First-principles data

rev-vdW-DF2 gives a parallel bilayer of H-MoTe2 in AbA AbA stacking (biaxial strain of +4%, stacking sequence read from the bottom up, capital letters denote anions) (remark: not checked against measurements; sensitive to the choice of valence shells) a relative stacking energy (AbA BcB set to zero) of 110.62 meV per unit cell and a distance from the top atomic plane of the lower layer to the bottom atomic plane of the upper layer of 4.161 Å. r2SCAN+rVV10 predicts that a bilayer of WSSe (S-W-Se from the bottom) on MoSSe (S-Mo-Se from the bottom) with its upper layer shifted 1/6 of the cell's long diagonal from AbA AbA stacking (sites lettered from the bottom, anions in capitals, strained to a common lattice, AbA BcB is at 1/3) (remark: not checked against measurements) has a relative stacking energy (AbA BcB set to zero) of 44.59 meV per unit cell, a distance from the top atomic plane of the lower layer to the bottom atomic plane of the upper layer of 3.539 Å and a dipole potential step (upper vacuum relative to lower vacuum) of 1409.0 mV.